| Formula | Space group | System | Functional | Result |
|---|---|---|---|---|
| LiMoSbO6 | Pbcn | - | r2SCAN with independent particles and HSE06's gap | electronic permittivity by independent particles 5.18; Abbe number 11.4; spread of the onset of absorption between polarisations 0.04 eV; limiting solar efficiency of a film 500 nm thick 2.8 %; absorption coefficient at 589 nm 0.00 per μm |
| NaGa(SeO<sub>3</sub>)<sub>2</sub> | #62 | - | DFT (r2SCAN) | net moment 0.00 μB/atom |
| Cs<sub>3</sub>PO<sub>2</sub>S<sub>2</sub> | #62 | - | hybrid DFT (HSE06) | calculated band gap 4.64 eV |
| ScGaHfS5 | P-3m1 | - | r2SCAN+rVV10 | density 4.30 g/cm³; cohesive energy 5.26 eV/atom |
| HgReO<sub>4</sub> | #14 | - | r2SCAN+rVV10 | energy of formation -1.43 eV/atom |
| NaCdSb | #62 | temperature: 300, doping: 20 | a relaxation time of 10 fs in r2SCAN with spin-orbit coupling | peak power factor with electrons at 300 K for 10 fs 5.5 μW/(cm K²); peak power factor with holes at 300 K for 10 fs 4.5 μW/(cm K²) |
| BaTa<sub>2</sub>V<sub>2</sub>O<sub>11</sub> | #8 | - | DFT (r2SCAN) | electronic permittivity by r2SCAN 4.09 |
| AgPbSI | #156 | - | DFT (r2SCAN) | energy of formation -0.44 eV/atom |
| OsB | P-6m2 | - | DFT (r2SCAN) | resistivity at 300 K of a square wire 8 nm wide in r2SCAN 13.5 μΩ cm |
| K<sub>3</sub>Cd<sub>2</sub>In<sub>2</sub>As<sub>4</sub> | #119 | - | DFT (r2SCAN) | volume 29.1 Å³/atom |
| CoGaO<sub>3</sub> | #161 | - | r2SCAN+rVV10 | volume 9.0 Å³/atom |
| YBC | #63 | - | DFT (r2SCAN) | share of sunlight that a flat surface absorbs 54 %; plasmonic quality −ε1/ε2 at 633 nm 0.00; reflectance at 633 nm 45 %; transmittance of daylight through a film 10 nm thick 37 %; contrast of the reflectance between polarisations at 633 nm 19 points; ratio of the second-greatest to the greatest of the three principal plasma energies 0.85 |